| compound | symmetry | case | method | remark | result |
|---|---|---|---|---|---|
| the gas-phase reaction CH3CH2SH + cyclo[OSiH2OSiH2OSiH2] → CH3CH2SSiH2OSiH2OSiH2OH | - | second reactant: a molecular model of a siloxane ring of three Si; surface modeled: silica | ωB97X-D3(BJ) | - | S(TS) − S(separated reactants) at 298 K and 1 bar on the singlet spin surface -174.2 J/(mol K); vibrational zero-point component of Δ‡H on the singlet PES referenced to the separated reactants 0.1 kJ/mol |
| hydrolytic scission of the Si–Si bond of the silicon model cluster SiH₂(SiH₃)-SiH₃ in water with assistance from ethylenediamine (EDA) | - | 3 additional explicit water molecules, 1 M etchant, associative mechanism | ωB97M-V/C-PCM//B3LYP-D4 | this method missed its lab check | Gibbs free energy of the reactant complex relative to the separated reactants at 25 °C 30.9 kJ/mol; ΔG‡(TS1) vs. separated reactants (Si–O formation + H transfer, 25 °C) 68.5 kJ/mol; Gibbs free energy of the first intermediate (adduct) relative to the separated reactants at 25 °C 59.1 kJ/mol; G(TS2) − G(separated reactants) for the Si–Si bond-breaking step at 25 °C 74.6 kJ/mol; Gibbs free energy change at 25 °C from the separated reactants to the second intermediate, with the bond broken and a new group bonded to the central atom 63.3 kJ/mol; Gibbs energy at 25 °C of the third reaction intermediate (bond broken, new group bonded to the center) minus that of the separated reactants 68.3 kJ/mol |
| the gas-phase dissociative electron attachment e⁻ + NiCl2(OMe2) → NiCl(OMe2)⁻ (as loosely held pieces) + Cl | - | - | ωB97M-V//ωB97X-D3(BJ) | not checked against measurements; a ground state's spin is unsure | thermochemical reaction threshold ΔE(0 K) 3.07 eV |
| Cu(100) with a terrace I density of 1.0 per nm² | - | etch step *CuI + *I → CuI2(g) (the Cu is an adatom, and takes I from the terrace), 1.01 nm² surface cell | rev-vdW-DF2//r2SCAN+rVV10 | not checked against measurements; a higher saddle may lie on the way | activation barrier 0.15 eV; backward barrier from the adsorbed product state 0.08 eV |
| gas-phase reaction SnF4(PH3) → SnF4 + PH3 | - | - | PBE0-D3(BJ) | not checked against measurements | reaction enthalpy for bond cleavage at 298 K 58.4 kJ/mol; reaction entropy ΔSr (298 K, 1 bar) 129 J/(mol K) |
| HfZrO4 | Pc | interstitial H next to interstitial O, polar orthorhombic phase, Hf and Zr in alternate (001) planes, charge -3, C1 symmetry, local vibrational mode: the 4th highest of 4, mostly of atoms other than the defect's H and O | r2SCAN | its lab check passed, but had no case like this; may lie within the host's longitudinal optical band | isotopic shift in harmonic frequency when the defect's ¹⁶O is replaced by ¹⁸O -2.4 cm⁻¹ |
| amorphous Si3N4 with 4.3 NH2 and 4.3 NH per nm² | - | reaction [C6H4N3]* + Ru(EtCp)2 → EtCp* + [C6H4N3]Ru(EtCp) (Ru(EtCp)2 = bis(ethylcyclopentadienyl)ruthenium) at a full inhibitor layer of benzotriazole (bound by benzotriazole + NH2* → C6H4N3* + NH3; 3.4 per nm²), 1.16 nm² cell, gas at 10 Pa | transition-state theory on HSE06-D3(BJ)//r2SCAN+rVV10 | not checked against measurements; from a constrained structure, not a true saddle; its edge-sharing tetrahedra may be unusually reactive; one patch of a glass that a learned potential made; the final products' energy is unknown; the slab has a lower form; with estimated vibrations | log10 of the site-normalized net reaction rate in s⁻¹ at 150 °C, with competing channels neglected -103.9; log10 of the site-normalized net reaction rate in s⁻¹ at 250 °C, with competing channels neglected -84.3; log10 of the site-normalized net reaction rate in s⁻¹ at 350 °C, with competing channels neglected -71.0 |
| gas-phase ligand exchange Rh(cod)Cp + AlCl3 → Rh(cod)Cl + AlCpCl2 | - | cod: 1,5-cyclooctadiene | transition-state theory with Eckart tunneling on PW6B95-D3(BJ)//ωB97X-D3(BJ) | not checked against measurements; in ωB97M-V at 300 °C it's limited by the products' separation, so only an upper bound; overstated, as the saddle lies below the reactants | log10 of the bimolecular rate constant in cm³/(molecule·s) at 100 °C (high-pressure limit) -24.2; log10 of the bimolecular rate constant in cm³/(molecule·s) at 200 °C (high-pressure limit) -20.7; log10 of the bimolecular rate constant in cm³/(molecule·s) at 300 °C (high-pressure limit) -18.4; log10 of the bimolecular rate constant in cm³/(molecule·s) at 400 °C (high-pressure limit) -16.8 |
| Pca2_1 HfO₂ (101) slab in vacuum (8 cation layers) | - | c-axis polarization, 36 Å² cell, 1 H₂O added to each surface, 1 H⁺ relocated from the positively poled to the negatively poled surface | r2SCAN+rVV10 | not checked against measurements | interlayer spacing between cation layers 7 and 8 (numbered from the positively polarized surface) 1.730 Å |
| 3C-carborundum | - | substitutional Au on the C site (AuC), growth conditions chosen to minimise the dopant's formation energy, chemical potentials of -0.02 eV (Au) and -0.59 eV (C) referenced to the elements | r2SCAN with HSE06 band edges | not converged with the cell's size; not checked against measurements | E_form at the VBM (q = +2) 2.79 eV; E_form at the VBM (q = +1) 4.54 eV; E_form at the VBM (q = -1) 9.72 eV |
| single Co adatom on Mo(110) covered by one pseudomorphic Cu layer | - | - | r2SCAN+rVV10 | this method missed its lab check on metal adatoms; the added element's arrangement is assumed; one such structure, met by chance | adsorption energy of the atom from vacuum, after it has incorporated into or reconstructed the surface -4.062 eV |
| gas-phase dissociation PH2(SMe)⁺ → PH(SMe) + H⁺ | - | - | ωB97M-V//ωB97X-D3(BJ) | not checked against measurements | fragmentation energy at 0 K 8.01 eV |
| a single Ru adatom at a B step (with a triangular microfacet), with Zn in every third site of its edge, of Ru(0001) | - | - | PBEsol | the same calculation in r2SCAN+rVV10 missed its lab check on metal adatoms; functionals disagree on its spin; the added element's arrangement is assumed | E_ads at the step foot (vs. free atom, negative = bound) -6.812 eV |
| boron nitride | F4̄3m, No. 216 | Zn in an interstitial position (Znᵢ), q = +2, no scattering by free electrons or holes | PBEsol (partly with r2SCAN force constants) + T-matrix and Boltzmann transport | the same calculation in r2SCAN missed its lab check on dopants that give free carriers; the defect's scattering is probably a little low; from a small supercell, whose images affect the defect strongly | lattice thermal conductivity (LTC) with 1 × 10^17 defects/cm^3 at T = 300 K 863 W/mK; 300 K lattice thermal conductivity at a defect density of 1E18 cm-3 821 W/mK; lattice thermal conductivity κl (300 K, 1e19 defects/cm³) 629 W/mK; lattice thermal conductivity at 300 K for a defect concentration of 1 × 10²⁰ cm⁻³ 263 W/mK |
| Si(100)-(2×1), with one H on each dimer atom | - | etch step (*Ge)2(*GeH)SiF + HF(g) → (*Ge)2SiF2 + *GeH2 (HF breaking the Si-Ge dimer bond; Ge in place of three of the site's Si neighbours), 1.18 nm² cell | rev-vdW-DF2//r2SCAN+rVV10 | r2SCAN+rVV10 missed its lab check on barriers | activation energy from the adsorbed state 1.24 eV; transition state energy with respect to the separated reactants 0.98 eV; reverse reaction barrier 2.25 eV |
| HO₂⁻-induced W–O scission in WO₂(OH)-OWO₂OH (a cluster mimicking WO₃) in aqueous medium via a pathway that preserves the reagent's O–O bond | - | 3 added explicit waters, c(etchant) = 1 mol/L, via initial addition of the new group to the metal | LC-ωPBE-D3(BJ)/SMD//B3LYP-D4 | this method missed its lab check; rough, as its top isn't a saddle; the metal has fewer neighbors than in many solids, so may react far more easily than its film; the metal may hold too few waters; ωB97M-V's barriers on metals are below measured ones; forms with a further bridge, which can be much lower, were left out | effective activation Gibbs energy at 25 °C (maximum rise above the lowest preceding minimum, reactants included) 30.1 kJ/mol; per-bond log10 TST rate (rate in s⁻¹) for 1 M etchant at T = 25 °C 7.5 |
| dissociative electron ionisation of an isolated AlF₃ molecule into AlF₂⁺, atomic fluorine and 2 outgoing electrons | - | - | B2GP-PLYP-D3(BJ)//ωB97X-D3(BJ) | not checked against measurements | thermochemical reaction threshold ΔE(0 K) 15.25 eV |
| Y-doped t-HfO₂ (P42/nmc, 6.25% cation substitution, 1.56% of O sites vacant for charge compensation, dopants filling successive cation planes normal to the polar-phase c axis) | - | no external stress, supercell composition Hf₃₀Y₂O₆₃ | r2SCAN | not checked against measurements; the tetragonal cell is distorted, and is tetragonal only on average | shortest pseudocubic lattice parameter 5.082 Å; bpc (apc ≤ bpc ≤ cpc) 5.098 Å; longest cell edge in the pseudocubic setting 5.181 Å |
| a free-standing (110) film of 8 cation layers cut from monoclinic (P21/c) ZrO2 | - | with 3 H2O taken up on each face per 39 Å² cell | r2SCAN+rVV10 | not checked against measurements | relative energy ΔE taking the bulk m-phase (P21/c) and isolated H₂O at 0 K as zero -81.3 meV per cation |
| a-Ga-Zn-O (cation ratio Ga:Zn = 1:1) | - | H atom (neighbours Zn at 1.61 Å (which has 3 O), Zn at 1.63 Å (4 O); nearest O at 2.68 and 2.92 Å) at an O vacancy holding one H (charge +1; as H on metal; the missing O was bonded to 1 Ga and 3 Zn; nearest metals Zn at 1.7 Å, Zn at 1.8 Å, Zn at 2.6 Å, Ga at 3.2 Å and Ga at 3.2 Å) | LAK on r2SCAN geometries | such values missed their lab check, which had only other elements; a learned potential made the glass; includes a lasting rearrangement of the glass | C_Q (e²qQ/h) of ²H 0.109 MHz; electric field gradient asymmetry parameter 0.07 |
| CH₃Cl adsorbate on Mo₅Si₃(110), Si-terminated | - | - | detailed balance with unit sticking on optB88-vdW//rev-vdW-DF2 | the same calculation in rev-vdW-DF2 missed its lab check on binding energies | log10(k_des/s⁻¹) at 200 °C 11.5; log10(k_des/s⁻¹) at 300 °C 12.1; log10(k_des/s⁻¹) at 400 °C 12.6 |
| the reaction HCl* → Cl* + H* on Si-terminated tetragonal MoSi2(112) precovered with 3.2 CH per nm² | - | 1.24 nm² cell | harmonic transition-state theory on optB88-vdW//rev-vdW-DF2 | the same calculation in rev-vdW-DF2 missed its lab check on clean surfaces' barriers; any barrier to entering the layer is left out | log10 of the probability of reaction per impinging gas molecule at 300 °C, provided the layer does not block it -0.1 |
| 4H-SiC (space group P6₃mc) with 1.56% of the Si atoms replaced by N (7.6×10²⁰ cm⁻³) | - | periodically repeated neutral dopants, k site coordinated by 4 C, r2SCAN lattice constants of the pristine host, site symmetry m, no SOC | LAK on r2SCAN geometries | not checked against measurements; another form is close in energy, and other methods may prefer it; one dopant per cell can't show mixed charge states | number of free carriers per dopant atom in the host bands 0.00 |
| B₂H₆ on an initially clean (110) surface of NiAl | - | non-dissociative adsorption, θ = 1.08 nm⁻² | RPBE | partly dissociated, with a bond stretched by over 18%; at best metastable, as a reacted form is lower in r2SCAN+rVV10 | shortest bond length between an H atom of the adsorbate and an Ni atom of the surface 1.56 Å |